Computed values

formula  space group  method  electronic permittivity  refractive index  birefringence  reflectance below the gap  electronic polarisability [Å³ per formula unit]
CaAgC2O6  C2/c, No. 15  HSE06  5.01  2.24  1.169  0.146  16.8